Calculated properties

Formula & Space group & Case & Theory & Remark & Result \\
\hline
Ti8Ta24CuHg7 & P4mm & - & DFT-r2SCAN & - & G 54 GPa; modulus of elasticity in tension 145 GPa \\
WPt$_3$ & Cm & - & DFT-r2SCAN & - & average volume per atom 15.2 Å³/atom \\
Ga$_2$HfS$_4$ & P3m1 & (11$\bar{2}$0) facet & r²SCAN+rVV10 & - & specific surface energy 1.01 J m⁻² \\
Pd$_{37}$Se$_{30}$ & Pm$\bar{3}$m & - & DFT-r2SCAN & - & bulk modulus 113 GPa \\
Ni4O(OH)4F2 & P4/mbm & - & r²SCAN+U & - & area-weighted mean surface energy from the Wulff construction 0.39 J m⁻²; dominant facet family's share of the equilibrium crystal shape (ECS) area 64 %; flatness of the equilibrium crystal habit 1; elongation of the equilibrium crystal habit 2.31; nanoparticle formation energy (size 5 nm) -1.345 eV atom⁻¹ \\
Cs$_2$SrMgF$_6$ & Pm$\bar{3}$m & - & r²SCAN+rVV10 & - & net magnetic moment μ 0.00 μB/atom \\
LiSr$_2$AlAs$_2$Se & P2/m & - & DFT-r2SCAN & - & G 36 GPa; modulus of elasticity in tension 87 GPa \\
Lu2Hf2N3 & R-3m & - & DFT-r2SCAN & - & density 12.54 g/cm3; signed distance to the hull of all other phases (positive above) 32 meV/atom; E$_{coh}$ 6.86 eV atom⁻¹; D(E$_F$) 0.30 per eV per atom \\
TiFeNi$_4$Al$_2$ & P4/mmm & (112) facet & DFT-r2SCAN & on (112), N next to Ti, H to Ni and Ti & r²SCAN barrier height ΔE‡ for dissociating adsorbed NH$_3$ 0.89 eV; NH$_3$ dissociation TS energy (r2SCAN) -0.49 eV \\
Sc2V3C4 & I4/m & (100) surface & DFT-r2SCAN & - & specific surface energy 2.20 J m⁻² \\
Co$_5$BeGa$_4$ & P4/mmm & (103) facet & DFT-r2SCAN & - & specific surface energy 1.84 J m⁻² \\
ZnBeO$_2$ & Pna2$_1$ & - & DFT-r2SCAN & - & density 4.91 g/cm3; signed distance to the hull of all other phases (positive above) 27 meV/atom; E$_{coh}$ 5.02 eV atom⁻¹ \\